3C-SiC (space group F-43m, cubic), Ag_{Si} center, charge-neutral, N↑ − N↓ = 3 | PBEsol (partly with r2SCAN force constants) + T-matrix and Boltzmann transport (remark: the same calculation in r2SCAN missed its lab check; leaves out scattering by the defect's spin or reorientation; may not be converged in the phonon mesh; from a small supercell, whose images affect the defect strongly) | defect concentration nd that lowers κL by 10% at room temperature 2.1e+18 cm^-3 | defect concentration nd that lowers κL by 50% at room temperature 5.2e+19 cm^-3